First-principles data

Task: estimate the ωB97X-D3(BJ) result for the bimolecular gas-phase insertion step SiCl2 + TiF4 → Ti(SiCl2F)F3.
Answer: Hirshfeld charge on the Ti in the product 0.66 e and Hirshfeld charge on the Si in the product 0.30 e